Fe4CoMnNi2 (P4/mmm)
functional: MACE-MPA-0 (machine-learned potential)
E_f: 0.08 eV per atom

10H-SiC (No. 156), at 10 GPa
functional: GFN1-xTB (tight binding)
electron effective mass: 0.59 mₑ
experiment: SiC (phase not stated) at ambient pressure: electron mass 0.6 m_e